First-principles data

## a-InGaZnO4 obtained at a quenching rate of 270 K ps⁻¹, O atom (bonded to 1 In, 1 Ga and 2 Zn; 3.10 Å from the defect) at interstitial H (charge +1; as a hydroxyl; nearest metals Ga at 2.3 Å, Ga at 2.5 Å, In at 3.2 Å, Ga at 3.4 Å and In at 3.5 Å)
HSE06 on r2SCAN geometries results
remark: such values missed their lab check; a learned potential made the glass; includes a lasting rearrangement of the glass; the sign means little, as η is near 1
¹⁷O NMR quadrupolar coupling parameter C_Q: -2.94 MHz